Q: What does RPBE//r²SCAN+rVV10 give for the reaction SiMe2(tBu)(NMe2) → C8H20NSi* + H* (by C-H scission; SiMe2(tBu)(NMe2) = (tert-butyl)(dimethylamino)dimethylsilane) on bare W(110) (1.13 nm² cell) (remark: r2SCAN+rVV10 missed its lab check on barriers)?
A: The activation barrier (from the adsorbed state) is 0.55 eV and the transition-state energy (relative to the separated reactants) is 1.35 eV.